DFT results

According to DFT-HSE06, Pb4GeSn3 (#35) has a DOS near E_F (about ±0.2 eV) of 0.122 states/eV per atom.

At the DFT-r2SCAN level, GdTmIn (P63/mmc) shows a V/N of 28.7 A^3/atom.